## CHCHCCH* + O* -> CHCCHC* + OH* on Ru (10-15)
r2SCAN+rVV10//rev-vdW-DF2 results
remark: the same calculation in rev-vdW-DF2 missed its lab check
energy barrier measured from the isolated adsorbed reactants: 1.39 eV

## Mg/Ta co-substituted anatase TiO2 with 1 Mg and 2 Ta on the Ti sublattice per 16 f.u., most stable of the configurations tested, unstressed P-4m2 structure
HSE06 on r2SCAN+rVV10 geometries results
remark: not checked against measurements
theoretical VBM–CBM gap: 3.74 eV

## V_Al at a (10-10) 180° domain wall in wurtzite AlN, IDB* (zigzag) domain wall, total defect charge q = -3, one per 185 Å² of wall area, no bowing or kinks during wall motion
LDA on r2SCAN+rVV10 geometries results
remark: not checked against measurements
intrinsic domain-wall motion barrier (no defect) for the same wall area: 5.791 eV

## gas-phase reaction Hf(iBu)(OMe)3 → HfH(OMe)3 + Me2C=CH2
transition-state theory on CCSD(T)//PBE0-D3(BJ) results
remark: not checked against measurements
log10 of the high-pressure-limit rate constant in s⁻¹ at 200 °C: -2.3
log10 of the high-pressure-limit rate constant in s⁻¹ at 300 °C: 0.4
log10 of the high-pressure-limit rate constant in s⁻¹ at 400 °C: 2.3

## C2H5* + O* -> CH3CH* + OH* on Rh (211)
r2SCAN+rVV10//rev-vdW-DF2 results
remark: the same calculation in rev-vdW-DF2 missed its lab check; the slab's lower magnetic state isn't used
energy barrier measured from the isolated adsorbed reactants: 1.13 eV

## gaseous GeH3(OMe)⁺, doublet, cation of: methoxygermane
ωB97X-D3(BJ) results
central atom–ligand distance d(Ge–H): 1.518 Å
Ge–O interatomic distance: 1.953 Å
smallest hydrogen–germanium–hydrogen angle: 117 °
widest H–Ge–H angle: 118 °
min ∠H-Ge-O: 98 °
θ_max(H–Ge–O): 102 °

## an O vacancy holding two H in amorphous InGaZnO4 of low density (4.75 g/cm³), mean over sites, Fermi level at the conduction band minimum, against ½O2 and ½H2
r²SCAN results
remark: a learned potential made the glass; not checked against measurements
defect formation energy, q = +2: 3.02 eV
defect formation energy, q = 0: 3.70 eV

## V_N in a TiN(001)-electrode stack of amorphous Al2O3, topmost electrode plane facing the oxide at interface 1, 1 Al + 5 Ti ligands, N_s = 8.6×10¹³ cm⁻²
r²SCAN results
remark: one site in one model; only its sign was checked against measurements
change in the barrier to electrons at the gate electrode (positive when the effective work function goes up): -0.03 eV

## an adlayer of atomic C on Si-terminated Mo3Si(110), 1.35 nm² cell
optB88-vdW//rev-vdW-DF2 results
remark: not checked against measurements; the surface itself rearranges
mean energy of formation per adsorbate from CH4(g) and H2(g) at 8.9 per nm²: 1.95 eV
mean energy of formation per adsorbate from CH4(g) and H2(g) at 9.6 per nm²: 1.99 eV
mean energy of formation per adsorbate from CH4(g) and H2(g) at 10.3 per nm²: 2.02 eV
mean energy of formation per adsorbate from CH4(g) and H2(g) at 11.1 per nm²: 2.05 eV
mean energy of formation per adsorbate from CH4(g) and H2(g) at 12.6 per nm²: 2.12 eV

## N2 adsorbed on the (0001) face of β-Si3N4 carrying 6.0 × 10¹⁴ cm⁻² OH and 6.0 × 10¹⁴ cm⁻² NH, not dissociated, surface concentration 0.67E14 cm-2
ωB97M-V//r2SCAN+rVV10 results
remark: not checked against measurements; the surface is metastable, as it has a lower form
adsorbate binding energy E_b (more negative = stronger binding): -0.16 eV

## gas-phase reaction e + Zr(NH2) → NH2⁺ + Zr + 2e
B2GP-PLYP-D3(BJ)//ωB97X-D3(BJ) results
remark: not checked against measurements; a ground state's spin is unsure; spin-contaminated; an atom's spin-orbit lowering may be too small
thermochemical threshold at 0 K: 15.01 eV

## clean CoSi2(111) with the surface stacking sequence Si/Co/Si, C atom (in C2H5Zn; bonded to 3 H and C) of reacted ZnEt2 (split into C2H5Zn (on Co and Si) and C2H5 (on Si)), surface coverage 0.91 nm⁻²
PBEsol ΔSCF on r2SCAN+rVV10 geometries results
remark: not checked against measurements; other products may be lower
C 1s core-level shift vs. C bonded to 3 H and C in gaseous DEZ (adsorbate-free surface work function added): -1.38 eV

## NCCN(ads) → 2 CN(ads) on Mo(110)
r2SCAN+rVV10//rev-vdW-DF2 results
remark: not checked against measurements
ΔE of reaction with adsorbates at infinite separation: -1.12 eV

## an N vacancy in a stack of amorphous HfO2 between TiN(111) electrodes with 5.2 more O per nm², 1.1 Å inside the electrode from interface 1, at a site bonded to 6 Ti, 8.6×10¹³ per cm²
HSE06 results
remark: one site in one model; includes a wider rearrangement of the stack; run without spin; only its sign was checked against measurements
change in the barrier to electrons at the gate electrode (positive when the effective work function goes up): -0.03 eV

## gaseous Y(C9H19N2)(C5Me5)2 (C9H19N2 has SMILES CCC(=NC(C)C)[N-]C(C)C), from the crystal with space group P21/c, 4 formula units per primitive cell
rev-vdW-DF2 results
μ: 1.52 D
average Y–N bond length: 2.368 Å
average Y–C bond length: 2.692 Å

## MgF2(110), reaction Mg* + 2 F* + pyridine(g) → Mg vacancy + MgF2(py)(g) (py = pyridine) at a top Mg atom (originally bonded to 5 F), 1.58 nm² slab cell
RPBE//r2SCAN+rVV10 results
remark: not checked against measurements
energy of the overall reaction per atom removed: 3.21 eV

## β-gallium(III) oxide (space group C2/m), Ga-site vacancy complexed with an interstitial H atom, charge -1, spin 1/2, on the Ga site with 4 O at a mean 1.84 Å, about Cs symmetry, nucleus: Ga with 6 O at 1.92 to 2.09 Å, 1.98 Å from the atom with the most spin, mean of 2 alike
DD-PBE0 on HSE06 geometries results
⁶⁹Ga nuclear quadrupole coupling eQV_zz/h: 11.6 MHz
N↑ − N↓ in the atom's Voronoi cell: -0.007 electrons

## amorphous In-Zn-O with In:Zn = 5:1, Zn atom (bonded to 4 O; 2.50 Å from the defect) at interstitial H (charge +1; as a hydroxyl; nearest metals In at 2.4 Å, Zn at 2.5 Å, In at 2.6 Å, Zn at 2.9 Å and In at 3.2 Å)
r²SCAN results
remark: not checked against measurements; a learned potential made the glass; without the cell's charged background, about 0.2 eV higher per unit of positive charge; with the core hole its sign may differ
initial-state contribution to the Zn 1s binding energy shift from the average over Zn atoms in the defect-free film: 0.08 eV
defect-induced initial-state shift in the Zn 1s binding energy of the same atom: 0.22 eV

## substrate-free film of 10 cation planes cut parallel to (110) from a halite-type GaN crystal (Fm-3m), nothing adsorbed on either face
r2SCAN+rVV10 results
remark: this method missed its lab check; it may have no barrier to the lower form; only metastable
percent change in the distance between cation planes 1 and 2 with respect to the bulk (counting inward from each surface and averaging the two): -13.2 %
percent change in the distance between cation planes 2 and 3 with respect to the bulk (counting inward from each surface and averaging the two): 10.0 %
percent change in the distance between cation planes 3 and 4 with respect to the bulk (counting inward from each surface and averaging the two): -4.5 %
percent change in the distance between cation planes 4 and 5 with respect to the bulk (counting inward from each surface and averaging the two): 3.0 %
percent change in the distance between cation planes 5 and 6 with respect to the bulk (counting inward from each surface and averaging the two): -2.4 %

## polar orthorhombic (Pca21) HfO2 with Sr on 6.25% of the cation sites and compensating vacancies on 3.12% of the O sites, with the dopants filling adjacent cation planes in turn, normal to the polar phase's b axis, stress-free, Hf30Sr2O62 cell, uniform polarization reversal with the polar and spacer layers swapping roles
r2SCAN+rVV10 results
remark: this method missed its lab check; real films switch at far lower fields
forward intrinsic coercive field (maximum-slope estimate from the switching path): 17.1 MV/cm
intrinsic coercive field for backward switching, from the steepest slope of the energy path: 12.6 MV/cm

## reaction Ni(iPr-amd)2* → Ni(CH3CH(CH2)NC(CH3)NCH(CH3)CH3)(iPr-amd)* + H* on Al/Ni-terminated NiAl(110) precovered with 8.5 H per nm², 1.64 nm² cell, iPr-amd: N,N'-diisopropylacetamidinate
r2SCAN+rVV10//rev-vdW-DF2 results
remark: the same calculation in rev-vdW-DF2 missed its lab check on clean surfaces' barriers
activation energy (E_a) relative to the adsorbed reactant state: 1.25 eV

## otherwise H-covered Si(110), band of the bend of SiH bonded to three Si (6 modes per cell) at the reacting site before the step SiH2Cl* → SiH* + HCl(g) (at two bonded surface atoms (Si-SiH2Cl and Si-H)), 1.3 nm² cell
r2SCAN+rVV10 results
remark: not checked against measurements; this method's intensities are noisy on Si and Ge, and weak ones by twofold or more
infrared intensity I_⊥ (per cell, field perpendicular to the surface plane): 3.6 km/mol

## c-boron nitride, N-site S, charge state +1, free-carrier scattering neglected, defect concentration 1 × 10²⁰ cm⁻³
r2SCAN + T-matrix and Boltzmann transport results
remark: this method missed its lab check on dopants that give free carriers; the defect's scattering is probably a little low
LTC at 300 K with the defect modelled solely by changes in interatomic force constants: 693 W/m·K

## SiF3CH3* → SiF2CH3* + F* on Ni/Si-terminated NiSi(111)
rev-vdW-DF2 results
remark: this method missed its lab check
activation energy (E_a) relative to the adsorbed reactant state: 0.84 eV
transition-state energy referenced to the vapour-phase reactant: 0.53 eV

## gaseous bis(N,N'-diisopropylacetamidinato)magnesium (Mg(iPr-amd)2), C atom (bonded to 3 H and C; C-C 1.52 Å; one of 8 alike), free molecule
HSE06 ΔSCF on r2SCAN+rVV10 geometries results
remark: its lab check passed, but lacked some of these elements
C 1s binding energy (referenced to the vacuum level, calibrated to one measured line): 289.98 eV
XPS chemical shift of C 1s vs. C bonded to 4 H in CH4(g): -0.86 eV

## cell of 16 MgO formula units in the NaCl structure with 5 Be substituting for Mg, one SQS realization, zero-stress geometry, s.g. P1, a ≤ b ≤ c in pseudocubic notation
r2SCAN+rVV10 results
remark: not checked against measurements; includes local shifts around the defects
average polar displacement of Mg along a: 0.025 Å
mean Mg polar displacement ⟨u_b⟩: 0.006 Å
mean Mg polar displacement ⟨u_c⟩: 0.150 Å
polarization P from ionic displacements and formal charges: 58.6 μC cm⁻²

## Ti2PbC (space group P63/mmc), r2SCAN structure
LAK + Boltzmann transport with a constant mean free path results
remark: not checked against measurements
transverse Lorentz-force magnetoresistance Δρ/ρ (mean over three axes, B × MFP = 100 T nm): 1.2 %
transverse Lorentz-force magnetoresistance Δρ/ρ (mean over three axes, B × MFP = 1000 T nm): 36 %
three-axis-averaged longitudinal orbital magnetoresistance at Bλ = 100 T·nm: 0.64 %
three-axis-averaged longitudinal orbital magnetoresistance at Bλ = 1000 T·nm: 10 %

## interstitial H in amorphous In-Ga-Zn oxide (In:Ga:Zn = 3:1:2), mean over samples
r2SCAN + transition-state theory results
remark: a learned potential made the glass; the activation energy is too high, to judge by measurements
log10 of the defect diffusion coefficient in cm²/s at 100 °C, with the Fermi level at the CBM and trapping at charge -1: -18.0
log10 of the defect diffusion coefficient in cm²/s at 200 °C, with the Fermi level at the CBM and trapping at charge -1: -14.5
log10 of the defect diffusion coefficient in cm²/s at 300 °C, with the Fermi level at the CBM and trapping at charge -1: -12.3
log10 of the defect diffusion coefficient in cm²/s at 400 °C, with the Fermi level at the CBM and trapping at charge -1: -10.7

## gas-phase dissociative electron attachment e⁻ + Zn(tBu)2 → Zn(tBu) + tBu⁻
r2SCAN-D4//ωB97X-D3(BJ) results
remark: not checked against measurements
thermochemical threshold at 0 K: 2.31 eV

## acid dissociation [Fe(C6H5O7)(H2O)3] ⇌ [Fe(C6H5O7)(OH)(H2O)2]⁻ + H⁺ in water, ligand, in any protonation state: citrate
PBE0-D3(BJ)/SMD//B3LYP-D4 with no outer waters and a literature proton hydration energy results
remark: the same calculation in ωB97M-V/SMD missed its lab check; the method's mean absolute error on like measurements is 4.1 log units
pKa value at 25 °C: 5.3

## BF3 adsorbed on dried amorphous SiO2, with strained, exposed Si and 1.4 free OH per nm², coverage 0.69 per nm², intact
r2SCAN+rVV10 results
remark: this method missed its lab check; one small patch, and a learned potential made the glass; the surface is metastable, as it has a lower form; at best metastable, as a reacted form is lower in r2SCAN+rVV10
adsorbate binding energy E_b (more negative = stronger binding): -0.79 eV

## tetragonal diplatinum silicide
TASK results
remark: not checked against measurements
areal ballistic conductance for transport normal to the (001) plane: 0.968 ×10¹⁵ S/m²
areal ballistic conductance for transport normal to the (100) plane: 0.510 ×10¹⁵ S/m²
areal ballistic conductance for transport normal to the (110) plane: 0.554 ×10¹⁵ S/m²
areal ballistic conductance for transport normal to the (101) plane: 0.698 ×10¹⁵ S/m²
areal ballistic conductance for transport normal to the (111) plane: 0.633 ×10¹⁵ S/m²
⟨G/A⟩ in the ballistic limit, averaged over all plane normals: 0.693 ×10¹⁵ S/m²